Simulation summary

Compound & System & Theory & Remark & Result \\
\hline
TiN(111), with a full layer of O in the places of the next N, and H on one O in three, carrying the product of Mo(CO)6 → Mo(CO)5* + CO & reaction Mo(CO)5* + H2 → Mo(CO)5(H2) (which leaves the surface), 0.93 nm² cell & r2SCAN+rVV10 & not checked against measurements; a structure isn't fully relaxed; the precursor's own reaction is doubtful & reaction energy (from the separated reactants to the separated products) 0.78 eV; desorption energy of the gaseous product 0.64 eV \\
polar orthorhombic ZrO$_{2}$ (space group 29) with a cation-site Ce fraction of 6.25% & (111) film at +3% biaxial strain, one quasi-random Zr30Ce2O64 cell, single domain, axis 1 the long one and 3 along the polarization as counted from fluorite & r2SCAN+rVV10 & - & clamped-ion piezoelectric constant e33 0.60 C/m²; internal-strain part of the piezoelectric constant e33 -2.87 C/m²; clamped-ion elastic constant C33 401 GPa \\